vdW-DF3-opt1 gives Ag2HgSiSe3Te (Cm) a density of states within about 0.2 eV of the Fermi energy of 0.068 states/eV per atom.
PET-OMat-S+D3(BJ) (machine-learned potential) predicts that C10H6N2O4 (P-1) (pressure: 4.5 GPa) (remark: without LO-TO splitting) has a highest Γ-point phonon frequency of 3242 cm-1.
PBEsol predicts that La2PO2 (I4/mmm) has a density of states within about 0.2 eV of the Fermi energy of 0.268 states/eV per atom.
HSE06 predicts that Ir3CuAl4 (P2/m) has a density of states within about 0.2 eV of the Fermi energy of 0.261 states/eV per atom.
PBEsol gives Ba2FeTaO6 (Fm-3m) (P4/mmm atomic arrangement with 100% mixed pairs) (remark: not the ground state) a ΔEf of -2.6 eV per atom.
MS2 gives Y3PdCd2 (P4/mmm) a calculated E_gap of 0.0 eV.
PBEsol gives Cs4BiAsO5 (Cm) (on the lattice of Cs4BiSbO5) a median optical transition energy of 7.282 eV.
SevenNet-l3i5 (machine-learned potential) gives Mg2SeS (P-4m2) (-1% strain applied along the [100] axis) a strain energy per atom of 0.390 meV atom⁻¹ and an applied uniaxial stress (σ > 0 for tension) of -0.499 GPa.